{"formula": "rhombohedral Sb", "sg": "R-3m", "case": "neutral B interstitial, 32-atom cell, from the pure elements", "xc": "SevenNet-l3i5 (machine-learned potential)", "formation energy [eV]": 2.5}
{"formula": "TiTaNbC3", "sg": "Pm", "case": "neutral Ti vacancy (site 2 of 2), 24-atom cell, from the pure elements", "xc": "DFT (PBEsol)", "formation energy [eV]": 6.5}